Computed values

compound	symmetry	theory	result
Cr2N6Sr5	C2/c	HSE06	calculated least direct gap 1.43 eV
Ir2Rh6Zn	C2/m	r2SCAN	mean Bader charge (Rh) -0.02 e; mean Bader charge (Ir) -0.23 e; mean Bader charge (Zn) 0.56 e
Ba(OH)Cl·4H2O	P-1	r2SCAN+rVV10 shifted to the HSE06 gap	onset of direct absorption at 1 per μm 6.61 eV; calculated onset above band gap 0.20 eV; onset of direct absorption at 10 per μm 7.21 eV; direct absorption at 589 nm 0.00 per μm; efficiency of an ideal solar cell 0.5 μm thick by direct absorption 0.0 %
GaIr2Mg	P4/mmm	r2SCAN	mean interband ε2 from 800 to 2500 nm 10
Zr2S3	P-31c	r2SCAN	electrons per atom (filled shells, Zr 4d) 2.9; electrons per atom (filled shells, S 3p) 4.6; band centre from the Fermi level (filled shells, S 3p) -4.41 eV
GaPdSr2	R3m	r2SCAN+rVV10	elastic constant (C11) 48.2 GPa; elastic constant (C12) 36.1 GPa; elastic constant (C13) 12.1 GPa; elastic constant (C33) 21.5 GPa; elastic constant (C44) 6.2 GPa; elastic constant (C14) 2.4 GPa
Ag3Br7Mn	Cm	r2SCAN+U+rVV10	magnetisation 0.12 T; spin polarisation at Fermi level 35 %
Co3Pt2V3	Pmmm	r2SCAN	interband ε2 (0.5 eV) 69; interband ε2 (0.75 eV) 59; interband ε2 (1 eV) 49; interband ε2 (1.25 eV) 41; interband ε2 (1.5 eV) 36; interband ε2 (2 eV) 34
Ca2In8Zn	P4/mmm	r2SCAN	mean Bader basin volume (Ca) 14.6 Å³; mean Bader basin volume (Zn) 17.9 Å³; mean Bader basin volume (In) 28.8 Å³
Cs2F2I4U	C2/m	r2SCAN+U	site moments (U) 1.57 μB; site moments (F) -0.04 μB
IrPdGe2	Pmc21	r2SCAN	energy of formation -0.41 eV per atom
FeMnTi2	P4/mmm	r2SCAN	site moments (Ti) -0.50 μB; site moments (Mn) 1.26 μB; site moments (Fe) 0.84 μB
LaSnTe	I4/mmm	r2SCAN+rVV10	field gradient Vzz (La) 3.96 ×10²¹ V/m²; field gradient's asymmetry (La) 0.00; quadrupole coupling size (La) 19.7 MHz; highest NQR line (La) 4.23 MHz; field gradient Vzz (Sn) -23.2 ×10²¹ V/m²; field gradient's asymmetry (Sn) 0.49
As3S2TeY6	C2/m	r2SCAN	field gradient Vzz (Te) 3.63 ×10²¹ V/m²; field gradient's asymmetry (Te) 0.52; field gradient Vzz (S) 0.63 ×10²¹ V/m²; field gradient's asymmetry (S) 0.53; quadrupole coupling size (S) 1.06 MHz; highest NQR line (S) 0.557 MHz
GaRu4Zr3	P4/mmm	r2SCAN	plasma frequency 4.37 eV; rms Fermi velocity 7.29 ×10⁵ m/s; resistivity times mean free path 19.4 ×10⁻¹⁶ Ω m²; lowest plasma frequency 3.53 eV; highest plasma frequency 4.73 eV; resistivity times mean free path along best axis 16.8 ×10⁻¹⁶ Ω m²
GeOTi3	Cmcm	r2SCAN	states at the Fermi level per eV per atom of its element (Ti 3d) 0.69; states at the Fermi level per eV per atom of its element (Ge 4s) 0.006; states at the Fermi level per eV per atom of its element (Ge 4p) 0.079; states at the Fermi level per eV per atom of its element (O 2p) 0.055